Task: estimate the DFT-r2SCAN result for CoAg2 [I4/mmm].
Answer: DOS within ~0.2 eV of E_F 0.653 states/eV per atom, average band velocity magnitude at E_F 4.247 10⁵ m/s, electron spin polarization in an energy window around E_F -65.96 % and maximum atom-resolved spin moment 2.007 μ_B

Task: estimate the DFT-PBEsol result for Cd3MgS6Zn2 [No. 156] (-3% biaxial strain in the (11-20) plane).
Answer: computed lowest direct bandgap 1.380 eV